Formula & Symmetry & Functional & Incompressibility [GPa] \\
\hline
CsMnBr3 & P63/mmc & HSEsol & 15 \\